First-principles data

We ran transition-state theory on r2SCAN+rVV10 on one NH3 molecule in amorphous As2Se3 (at one cell's bottleneck, centred 2.09 Å from the nearest atom of the undisturbed glass, closest contact N to As 2.48 Å) (remark: not checked against measurements; a learned potential made the glass; a lower path may be missing; uncertain by an order of magnitude or more; a real film may be far more permeable) and found that its log10 of the permeability in mol/(m s Pa) (that cell's, dilute gas, 200 °C) is -17.6 and its log10 of the permeability in mol/(m s Pa) (that cell's, dilute gas, 400 °C) is -16.9. When one N2 molecule in a-SiO_x with x = 1.75 (simulation cell: Si$_{40}$O$_{70}$) is calculated with transition-state theory on r2SCAN on r2SCAN+rVV10 geometries (remark: not checked against measurements; the glass is a bond-switching model; uncertain by an order of magnitude or more; a real film may be far more permeable), the log10 of the permeability in mol/(m s Pa) (dilute gas, 25 °C, median over 5 cells) is -37.4, the log10 of the permeability in mol/(m s Pa) (dilute gas, 200 °C, median over 5 cells) is -29.2, the log10 of the permeability in mol/(m s Pa) (dilute gas, 400 °C, median over 5 cells) is -25.0 and the log10 of the permeability in mol/(m s Pa) (dilute gas, 900 °C, median over 5 cells) is -20.6. We ran transition-state theory on r2SCAN+rVV10 on one triplet O2 molecule in non-crystalline SnO$_{2}$ (at one cell's bottleneck, centred 1.37 Å from the nearest atom of the undisturbed glass, closest contact O to Sn 2.18 Å) (remark: not checked against measurements; a learned potential made the glass; bonds of the glass change; the search can miss sites where the gas takes an electron or reacts; what the saddle joins is unconfirmed; the barrier is only a lower bound for its path; the gas is partly an ion, which semilocal DFT favours; some of the gas's spin passes to the glass; a lower path may be missing; uncertain by an order of magnitude or more; a real film may be far more permeable) and found that its log10 of the permeability in mol/(m s Pa) (that cell's, dilute gas, 25 °C) is -93.2, its log10 of the permeability in mol/(m s Pa) (that cell's, dilute gas, 200 °C) is -64.7 and its log10 of the permeability in mol/(m s Pa) (that cell's, dilute gas, 400 °C) is -50.2. We ran transition-state theory on r2SCAN+rVV10 on one Kr atom in non-crystalline MgAl$_{2}$O$_{4}$ (at one cell's bottleneck, in a ring of 4 Al, 2 Mg and 6 O atoms, centred 1.55 Å from the nearest atom of the undisturbed glass, closest contact Kr to Al 2.59 Å) (remark: not checked against measurements; a learned potential made the glass; bonds of the glass change; a lower path may be missing; uncertain by an order of magnitude or more; a real film may be far more permeable) and found that its log10 of the permeability in mol/(m s Pa) (that cell's, dilute gas, 25 °C) is -102.8, its log10 of the permeability in mol/(m s Pa) (that cell's, dilute gas, 200 °C) is -70.1 and its log10 of the permeability in mol/(m s Pa) (that cell's, dilute gas, 400 °C) is -53.5. When one N2 molecule in non-crystalline ZrSiO$_{4}$ is calculated with transition-state theory on PBE0-D3(BJ) on r2SCAN+rVV10 geometries (remark: not checked against measurements; a learned potential made the glass; uncertain by an order of magnitude or more; a real film may be far more permeable; in some cells what the saddle joins is unconfirmed, or the barrier is only a lower bound for its path), the log10 of the permeability in mol/(m s Pa) (dilute gas, 25 °C, median over 5 cells) is -56.8, the log10 of the permeability in mol/(m s Pa) (dilute gas, 200 °C, median over 5 cells) is -41.6, the log10 of the permeability in mol/(m s Pa) (dilute gas, 400 °C, median over 5 cells) is -33.9 and the log10 of the permeability in mol/(m s Pa) (dilute gas, 900 °C, median over 5 cells) is -26.0. When one Kr atom in non-crystalline MgSiO$_{3}$ is calculated with transition-state theory on rev-vdW-DF2 on r2SCAN+rVV10 geometries (remark: not checked against measurements; a learned potential made the glass; uncertain by an order of magnitude or more; a real film may be far more permeable; in some cells a lower path may be missing, or counted from a lower form of the glass, or one of the path's saddles is unconfirmed, so the barrier may be too low), the log10 of the permeability in mol/(m s Pa) (dilute gas, 25 °C, median over 5 cells) is -87.9, the log10 of the permeability in mol/(m s Pa) (dilute gas, 200 °C, median over 5 cells) is -60.7, the log10 of the permeability in mol/(m s Pa) (dilute gas, 400 °C, median over 5 cells) is -46.9 and the log10 of the permeability in mol/(m s Pa) (dilute gas, 900 °C, median over 5 cells) is -33.0. We ran transition-state theory on r2SCAN+rVV10 on one Xe atom in amorphous GeS2 (remark: not checked against measurements; a learned potential made the glass; uncertain by an order of magnitude or more; a real film may be far more permeable; in some cells the barrier is only a lower bound for its path, or the top is approximate, as no saddle converged) and found that its log10 of the permeability in mol/(m s Pa) (dilute gas, 25 °C, median over 5 cells) is -29.8, its log10 of the permeability in mol/(m s Pa) (dilute gas, 200 °C, median over 5 cells) is -24.1 and its log10 of the permeability in mol/(m s Pa) (dilute gas, 400 °C, median over 5 cells) is -21.2. When one Ar atom in non-crystalline LaAlO$_{3}$ (at one cell's bottleneck, in a ring of 3 Al, 2 La and 5 O atoms, centred 1.95 Å from the nearest atom of the undisturbed glass, closest contact Ar to O 2.56 Å) is calculated with transition-state theory on r2SCAN+rVV10 (remark: not checked against measurements; a learned potential made the glass; bonds of the glass change; uncertain by an order of magnitude or more; a real film may be far more permeable), the log10 of the permeability in mol/(m s Pa) (that cell's, dilute gas, 25 °C) is -64.0, the log10 of the permeability in mol/(m s Pa) (that cell's, dilute gas, 200 °C) is -45.6 and the log10 of the permeability in mol/(m s Pa) (that cell's, dilute gas, 400 °C) is -36.3.